Task: estimate the r2SCAN result for CrMnSb2 [No. 164].
Answer: V/N 21.7 Å^3/atom

Task: estimate the HSE06 result for Ag2CdGeTe4 [No. 7].
Answer: calculated E_g 0.97 eV

Q: What does phonons alone in PBEsol, with the spins held in order, at 300 K give for Nb2Fe3Ga [No. 194]?
A: The mean free path of conduction electrons at room temperature limited by lattice vibrations alone is 1.6 nm and the electron-phonon resistivity ρ_e-ph at room temperature is 167.78 μΩ cm.

Q: What does r2SCAN give for the (100) BaSn2P2 surface [No. 105]?
A: The surface energy per unit area is 0.49 J m⁻².

Q: What does r²SCAN+rVV10 give for LiSnP [No. 166]?
A: The calculated E_g is 0.00 eV.

Q: What does r2SCAN give for ScTi2N2 [No. 71]?
A: The D_calc is 4.55 g/cc, the energy relative to competing phases is 48 meV atom⁻¹, the cohesive energy per atom is 6.29 eV/atom and the total DOS at the Fermi energy is 0.51 per eV per atom.

Q: What does HSE06 with spin-orbit coupling where it matters, at 300 K give for NbSeSCl2 [C2/m] (carriers: electrons)?
A: The density of states effective mass for electrons m_de with the HSE06 hybrid functional is 2.41 mₑ.

Task: estimate the r2SCAN result for the (013) Lu2UO6 surface [No. 13].
Answer: surface energy per unit area 0.94 J m⁻²

Q: What does isotropic Eliashberg theory in r²SCAN give for rock-salt ScSe [No. 225]?
A: The superconducting critical temperature T_c from the isotropic Eliashberg equations is 10.1 K.

Task: estimate the Eliashberg theory (on r²SCAN's linear response, with PBEsol's spin-orbit correction) result for ScHfN2 [No. 123] (spin-orbit: if heavy).
Answer: ξ_clean (r²SCAN, incl. spin-orbit coupling correction, if any) 1202 nm and λ⟨ω²⟩ (r2SCAN, with any SOC correction) 924 meV²

Q: What does r²SCAN+rVV10 give for CaGa [No. 63]?
A: The bulk modulus K is 40 GPa.

Task: estimate the r2SCAN result for the (112) NbW2B4 surface [No. 71].
Answer: work function φ 4.56 eV

Task: estimate the PBEsol result for the (112) Ti4Cd3 surface [No. 139].
Answer: surface energy per unit area 1.75 J m⁻²

Q: What does r²SCAN+rVV10 give for InSiSe3 [No. 162]?
A: The lattice contribution to the thermal conductivity at room temperature, maximized over direction (Boltzmann equation, r2SCAN functional) is 4.26 W/(m K).

Task: estimate the r2SCAN result for the (10-11) DyNi6Si4 surface [No. 187] (no spin).
Answer: surface energy per unit area 1.88 J m⁻²

Q: What does r²SCAN+rVV10 give for the (331) zinc-blende GaBi surface?
A: The surface energy per unit area is 0.63 J m⁻².